Computed values

| crystal | space group | case | method | result | experiment |
|---|---|---|---|---|---|
| TiMg30CaO32 | #123 | - | r2SCAN+U | theoretical band gap 1.54 eV | - |
| delafossite CeKS2(10-14) surface | - | - | r2SCAN meta-GGA | surface energy 0.41 J/m² | - |
| InPtLa | #189 | - | r2SCAN meta-GGA | energy of the cheapest swap of two unlike atoms 1.60 eV | - |
| Sn2InBi3Se8 | #12 | - | HSE06 hybrid DFT | theoretical least direct gap 0.74 eV | - |
| PtCo7 | #225 | dilute Cr impurity | r2SCAN meta-GGA | heat of solution of Cr 0.60 eV; heat of solution of Cr at saturation 1.08 eV; change of volume by one atom of Cr 1.7 Å³ | - |
| ZrLu2CaN4 | #42 | - | HSE06 hybrid DFT | theoretical least direct gap 1.55 eV; theoretical band gap with spin-orbit coupling 1.51 eV | - |
| BiTaO4 | Pbcn | - | r2SCAN meta-GGA | formation energy -2.40 eV per atom | - |
| moganite (SiO2) | C2/c | - | G₀W₀@r2SCAN | theoretical band gap by G0W0 9.75 eV | SiO2 (phase not stated): band gap = 9.0 eV (300 K) |